rev-vdW-DF2 predicts that an ordered monolayer of the thiol C10H5F17S (R-SH → RS* + ½ H2, R = 1H,1H,2H,2H-perfluorodecyl) on bare Pt(111) (3.75 molecules per nm², 1 per cell) has a number of gauche defects in the chains of 0 per cell, an average number of bonds anchoring the adsorbate to the surface of 3 per molecule and a mean S_ads–Pt_surf bond length of 2.51 Å.

rev-vdW-DF2 gives an ordered monolayer of the carboxylic acid C5H10O2 (R-COOH → RCOO* + H*, R = butyl, H* on a surface anion) on clean α-Al₂O₃(11̄02) surface (grafting density 2.74 molecules/nm², 2 per simulation cell) a number of gauche defects in the chains of 1 per cell, an average number of bonds anchoring the adsorbate to the surface of 2 per molecule and a mean O_ads–Al_surf bond length of 1.90 Å.

rev-vdW-DF2 predicts that an ordered monolayer of the amine C18H39N (R-NH2 → RNH2*, R = octadecyl) on bare RuAl(110) surface (grafting density 5.32 molecules/nm², 2 per simulation cell) (remark: r2SCAN+rVV10's magnetism here may be an artefact) has a number of gauche defects in the chains of 0 per cell, an average number of bonds anchoring the adsorbate to the surface of 1 per molecule and a mean N_ads–Ru_surf bond length of 2.27 Å.